DFT results

## the reaction Ru(PhEt)(chd)* → Ru(cyclo[CH2CHCHCHCHCH])(PhEt)* + H* on Ru(0001), PhEt: ethylbenzene, chd: 1,3-cyclohexadiene
harmonic transition-state theory on optB88-vdW//rev-vdW-DF2 results
remark: the same calculation in rev-vdW-DF2 missed its lab check on barriers
log10 of the forward rate constant in s⁻¹ (200 °C): 3.2
log10 of the forward rate constant in s⁻¹ (300 °C): 5.0
log10 of the forward rate constant in s⁻¹ (400 °C): 6.3
log10 of the backward rate constant in s⁻¹ (300 °C, per site at unit coverages): -13.5
log10 of the reaction probability per collision from the gas (300 °C): 0.0

## dissociation of adsorbed CH3NCH2 into adsorbed CH3NCH and H on Mo(110)
harmonic transition-state theory on RPBE//rev-vdW-DF2 results
log10 of the forward rate constant in s⁻¹ (200 °C): 10.4
log10 of the forward rate constant in s⁻¹ (300 °C): 10.9
log10 of the forward rate constant in s⁻¹ (400 °C): 11.3
log10 of the backward rate constant in s⁻¹ (300 °C, per site at unit coverages): 4.7
log10 of the reaction probability per collision from the gas (300 °C): 0.0